Computed values

Crystal, Case, Functional, Remark, Result
near-interface Si DB (three Si back bonds) with extra O in HfSiO4/Si(001), "distance from interface 2 0.6 Å, within Si, underside (001) face adjoining HfSiO4", r²SCAN, "one site in one model; the site was built around H, so may be tight; a lower structure may be missing; the defect moves or rebonds away from this site; not checked against measurements", binding energy (positive if bound) relative to a free O atom (charge 0 before and after) 4.93 eV
As vacancy with added O near the Al2O3/Ga-terminated GaAs(001) interface, "1.7 Å from interface 1 into the GaAs, whose upper (001) face is cation-terminated and abuts Al2O3", HISS, one site in one model; the defect moves or rebonds away from this site; not checked against measurements, binding energy (positive if bound) relative to a free O atom (Fermi level at the CBM of GaAs) 4.72 eV
normal As–As bond plus one extra O atom near the interface of Al2O3 with As-terminated In0.5Ga0.5As(001), "1.2 Å deep in In0.5Ga0.5As, interface 1, top As-terminated In0.5Ga0.5As(001)/Al2O3 interface", HSE06, one site in one model; the passivant doesn't stay bonded at the defect; the defect moves or rebonds away from this site; not checked against measurements, binding energy (positive if bound) relative to a free O atom (Fermi level at mid-gap of In0.5Ga0.5As) 5.11 eV; binding energy (positive if bound) relative to a free O atom (Fermi level at the CBM of In0.5Ga0.5As) 5.63 eV